Calculated properties

According to PBEsol at r2SCAN's lattice, the Be-vacancy pair (BeIn–VP) in zinc-blende indium phosphide in No. 216 (charge 0, Cs symmetry) has a mean bond length d_Be–P from the defect Be to its 3 nearest P atoms (64-atom host supercell, 1×1×1 k-mesh) of 2.169 Å.